{"formula": "carbon", "sg": "No. 166", "case": "under uniaxial strain of +0.5% in the [11-20] direction", "xc": "GFN1-xTB (tight binding)", "strain-induced change in total energy [meV per atom]": 0.709, "longitudinal stress in uniaxial tension (+) or compression (−) [GPa]": 5.276}
{"formula": "antimony selenoiodide", "sg": "No. 62", "case": "under uniaxial strain of +1% in the [100] direction", "xc": "r²SCAN+D3(BJ)", "remark": "doubtful: it includes the strain energy of another functional's geometry", "strain-induced change in total energy [meV per atom]": -1.072}
{"formula": "Bi5SbSe4Te5", "sg": "Cm", "case": "-2.4% biaxial strain in the (001) plane", "xc": "SevenNet-l3i5+D3(BJ) (machine-learned potential)", "strain-induced change in total energy [meV per atom]": 6.022, "average of the two in-plane principal stresses (tension taken as positive) [GPa]": -1.327}
{"formula": "ZrBeSi", "sg": "No. 194", "case": "+1.5% (10-10) biaxial strain, out-of-plane dimension fixed", "xc": "DFT (r2SCAN)", "strain-induced change in total energy [meV per atom]": 6.793, "average of the two in-plane principal stresses (tension taken as positive) [GPa]": 4.910}
{"formula": "niobium pentoxide", "sg": "No. 65", "case": "under uniaxial strain of +1.2% in the [100] direction", "xc": "DFT (r2SCAN)", "remark": "doubtful: it includes the strain energy of another functional's geometry", "strain-induced change in total energy [meV per atom]": 2.805}
{"formula": "cubic lanthanum aluminate", "sg": "No. 221", "case": "biaxially strained by +1% in the (111) plane", "xc": "DFT (PBE)", "strain-induced change in total energy [meV per atom]": 2.850, "average of the two in-plane principal stresses (tension taken as positive) [GPa]": 4.225}
{"formula": "Ti4Co5Ni", "sg": "No. 123", "case": "under uniaxial strain of +2.4% in the [100] direction", "xc": "EAM (force field)", "strain-induced change in total energy [meV per atom]": 0.564, "longitudinal stress in uniaxial tension (+) or compression (−) [GPa]": 0.477}
{"formula": "CuAu-I-type GaSb0.5As0.5", "case": "biaxially strained by +1.5% in the (100) plane", "xc": "DFT (PBE)", "remark": "doubtful: it includes the strain energy of another functional's geometry", "strain-induced change in total energy [meV per atom]": -4.211}
{"formula": "CdGeS2", "sg": "No. 140", "case": "biaxially strained by +1.2% in the (001) plane", "xc": "DFT (PBE)", "remark": "doubtful: it includes the strain energy of another functional's geometry", "strain-induced change in total energy [meV per atom]": -4.728}
{"formula": "ordered Mg0.25Cd0.5Zn0.25S", "sg": "No. 156", "case": "under uniaxial strain of -0.8% in the [11-20] direction", "xc": "PET-OMat-S (machine-learned potential)", "strain-induced change in total energy [meV per atom]": 0.259, "longitudinal stress in uniaxial tension (+) or compression (−) [GPa]": -0.443}
{"formula": "CdGeAs2", "sg": "Aem2", "case": "+1.6% biaxial strain in the (100) plane, other dimensions held", "xc": "DFT (PBEsol)", "strain-induced change in total energy [meV per atom]": 5.203, "average of the two in-plane principal stresses (tension taken as positive) [GPa]": 2.085}
{"formula": "TiO2", "sg": "P3121", "case": "-2% biaxial strain in the (0001) plane", "xc": "GFN1-xTB (tight binding)", "remark": "doubtful", "strain-induced change in total energy [meV per atom]": 2.554, "average of the two in-plane principal stresses (tension taken as positive) [GPa]": -1.189}
{"formula": "BaTiO3", "sg": "Amm2", "case": "-0.8% uniaxial strain along [100]", "xc": "DFT (PBE)", "strain-induced change in total energy [meV per atom]": 0.437, "longitudinal stress in uniaxial tension (+) or compression (−) [GPa]": -1.323}
{"formula": "ordered Zr0.5Ti0.5Se2", "case": "ultrathin sheet, isotropic in-plane strain of -1%", "xc": "DFT (PBEsol)", "strain-induced change in total energy [meV per atom]": 2.547, "mean in-plane stress (σxx + σyy)/2 (negative in compression) [N/m]": -0.899}
{"formula": "sodium niobate", "sg": "No. 161", "case": "under uniaxial strain of +0.75% in the [0001] direction", "xc": "DFT (PBE)", "strain-induced change in total energy [meV per atom]": 0.260, "longitudinal stress in uniaxial tension (+) or compression (−) [GPa]": 1.096}
{"formula": "MgZn3O4", "sg": "P3m1", "case": "-0.5% biaxial strain in the (0001) plane", "xc": "PET-OMat-S (machine-learned potential)", "strain-induced change in total energy [meV per atom]": 0.422, "average of the two in-plane principal stresses (tension taken as positive) [GPa]": -1.054}
{"formula": "Pb2Hg3S5", "sg": "I-4m2", "case": "-1% biaxial strain in the (001) plane", "xc": "PET-OMat-S (machine-learned potential)", "strain-induced change in total energy [meV per atom]": 0.533, "average of the two in-plane principal stresses (tension taken as positive) [GPa]": -0.282}
{"formula": "ordered Zr0.25Ti0.75Si2", "sg": "No. 38", "case": "+1.5% axial strain along [100] at fixed cross-section", "xc": "PET-MAD-S 1.6 (machine-learned potential)", "strain-induced change in total energy [meV per atom]": 2.634, "longitudinal stress in uniaxial tension (+) or compression (−) [GPa]": 3.796}
{"formula": "β-gallium nitride", "case": "under uniaxial strain of +2.25% in the [111] direction", "xc": "DFT (PBE)", "strain-induced change in total energy [meV per atom]": 6.089, "longitudinal stress in uniaxial tension (+) or compression (−) [GPa]": 7.448}
{"formula": "HfTaMoC3", "sg": "No. 164", "case": "under uniaxial strain of -0.75% in the [11-20] direction", "xc": "PET-MAD-S 1.6 (machine-learned potential)", "strain-induced change in total energy [meV per atom]": 0.622, "longitudinal stress in uniaxial tension (+) or compression (−) [GPa]": -2.378}
{"formula": "HfSn2S4Se2", "case": "ultrathin sheet, isotropic in-plane strain of -2.4%", "xc": "DFT (PBE)", "strain-induced change in total energy [meV per atom]": 12.61, "mean in-plane stress (σxx + σyy)/2 (negative in compression) [N/m]": -2.143}
{"formula": "TiWO5", "sg": "No. 26", "case": "biaxially strained by +1% in the (001) plane", "xc": "DFT (PBE)", "strain-induced change in total energy [meV per atom]": 0.294, "average of the two in-plane principal stresses (tension taken as positive) [GPa]": 0.561}
{"formula": "Nd2SbO2", "sg": "No. 139", "case": "+2% (110) biaxial strain, out-of-plane dimension fixed", "xc": "PET-OMat-S (machine-learned potential)", "strain-induced change in total energy [meV per atom]": 8.270, "average of the two in-plane principal stresses (tension taken as positive) [GPa]": 2.853}
{"formula": "LaH2F", "sg": "No. 191", "case": "under uniaxial strain of -2% in the [11-20] direction", "xc": "PW91", "strain-induced change in total energy [meV per atom]": 2.399, "longitudinal stress in uniaxial tension (+) or compression (−) [GPa]": -1.981}
{"formula": "Fe3NiB2", "sg": "No. 42", "case": "under uniaxial strain of -3% in the [001] direction", "xc": "DFT (PBEsol)", "remark": "doubtful", "strain-induced change in total energy [meV per atom]": 8.510}
{"formula": "perovskite BaZrS3", "sg": "Pnma", "case": "+1% biaxial strain in the (100) plane", "xc": "PET-OMAD-S (machine-learned potential)", "strain-induced change in total energy [meV per atom]": 1.223, "average of the two in-plane principal stresses (tension taken as positive) [GPa]": 0.807}
{"formula": "KNaNiF4", "sg": "No. 107", "case": "under uniaxial strain of -2% in the [110] direction", "xc": "PET-OMat-S+D3(BJ) (machine-learned potential)", "strain-induced change in total energy [meV per atom]": 1.158, "longitudinal stress in uniaxial tension (+) or compression (−) [GPa]": -1.332}
{"formula": "ordered In0.5Ga0.5P0.5Sb0.5", "sg": "No. 160", "case": "-1.5% (0001) biaxial strain, out-of-plane dimension fixed", "xc": "DFT (PBEsol)", "strain-induced change in total energy [meV per atom]": 5.276, "average of the two in-plane principal stresses (tension taken as positive) [GPa]": -2.107}
{"formula": "Si3Ge2Sn", "sg": "No. 156", "case": "biaxially strained by +3.6% in the (0001) plane", "xc": "DFT (LDA)", "strain-induced change in total energy [meV per atom]": 29.53, "average of the two in-plane principal stresses (tension taken as positive) [GPa]": 5.449}
{"formula": "ordered Ga0.5Al0.5Sb0.25As0.75", "sg": "No. 8", "case": "+2.25% (010) biaxial strain, out-of-plane dimension fixed", "xc": "GFN1-xTB (tight binding)", "strain-induced change in total energy [meV per atom]": 10.14, "average of the two in-plane principal stresses (tension taken as positive) [GPa]": 2.873}
{"formula": "ZnB2CSi", "sg": "No. 31", "case": "under uniaxial strain of -1.2% in the [100] direction", "xc": "CHGNet 0.3.0 (machine-learned potential)", "strain-induced change in total energy [meV per atom]": 1.051, "longitudinal stress in uniaxial tension (+) or compression (−) [GPa]": -1.929}
{"formula": "ordered Ge0.25Si0.75", "sg": "No. 8", "case": "under uniaxial strain of -0.75% in the [100] direction", "xc": "MACE-MPA-0 (machine-learned potential)", "strain-induced change in total energy [meV per atom]": 0.454, "longitudinal stress in uniaxial tension (+) or compression (−) [GPa]": -0.918}